According to HISS, the O2 interstitial in melt-quenched amorphous InGaZnO4 (quench rate: 3 K/ps) (at a site beside a void where it rests at charge 0 as a triplet O2 molecule, with O bonded to Zn at 2.43 Å, and O bonded to no metal, Fermi level at the conduction band minimum, against O2 gas) (remark: a learned potential made the glass; not checked against measurements, and a related check on crystals missed; without dispersion; one site in one model) has a formation energy (charge -1) of -0.25 eV and a formation energy (charge -2) of -1.17 eV. According to RPBE//rev-vdW-DF2, the Ru(C2H4)Cl(CO)3 adsorbate on Ru(0001) (remark: the same calculation in rev-vdW-DF2 missed its lab check; a ligand is bound by another atom than usual; some starts fell apart, so it may be short-lived) has a formation energy (against Ru(s), CH4(g), H2O(g), HCl(g) and H2(g)) of 6.23 eV.